MnPtCu2 in P4/mmm by PBEsol → magnetization M 1.14 μ_B/atom
CrNi3 in Pmmm, +1.5% biaxial strain in the (001) plane, other dimensions held by LDA → magnetization M 0.00 μ_B/atom
Mn2AlB2 MAB phase, +1.2% biaxial strain in the (100) plane by r2SCAN → magnetization M 0.19 μ_B/atom
MnCo3Pt2Ni2 in P-4m2 by PBEsol → magnetization M 1.31 μ_B/atom